Simulation summary

Crystal	Space group	System	Functional	Remark	Surface energy [J/m2]	experiment
Al3Ga2InP6	C2	(100) face, 11.7 Å slab	r²SCAN+D4	doubtful: it includes the strain energy of another functional's geometry	1.1	-
UAsTe	P4/nmm	(100) face, 8.1 Å slab	DFT-LDA	-	1.1	-
ZrKTe2	R3m	(11-20) face, 6.1 Å slab	HISS+SOC	doubtful: it includes the strain energy of another functional's geometry	0.3	-
Sc2MgSe	R-3m	(11-20) face, 3.6 Å slab	GGA-PBEsol	-	1.1	-
Ca5Sr4Ba4	I4/m	(101) face, 11.0 Å slab	GGA-PBEsol	-	0.5	-
SnYCsCl6	P312	(11-20) face, 3.6 Å slab	r²SCAN	doubtful: it includes the strain energy of another functional's geometry	0.2	-
CdO	P63/m	(10-10) face, 19.7 Å slab	GGA-PBEsol	-	0.8	CdO (Fm-3m): mean surface energy = 0.5 J/m² (rough surface enthalpy from heat of dissolution of powder, heat of solution calorimetry)
HgSnS2	P-1	(100) face, 3.7 Å slab	SevenNet-0 (machine-learned potential)	doubtful	0.1	-
Sn2CdBeAs4	I-4	(100) face, 14.5 Å slab	HSE	-	0.7	-
Rh2SrSiGe	P4/nmm	(110) face, 6.3 Å slab	HSE	doubtful: it includes the strain energy of another functional's geometry	1.1	-
Ce2N2Se	P-3m1	(11-20) face, 3.9 Å slab	GGA-PBEsol	-	1.0	-
Au5Hf	Cmmm	(010) face, 12.0 Å slab	HSE	doubtful: it includes the strain energy of another functional's geometry	1.0	-